Calculated properties

| Formula | Symmetry | Method | Heat of formation [eV/atom] |
|---|---|---|---|
| Ge6SbSc2Te12Y | C2/m | r2SCAN meta-GGA | -0.52 |
| Al3P2Sb | Cmc2_1 | r²SCAN+rVV10 | -0.53 |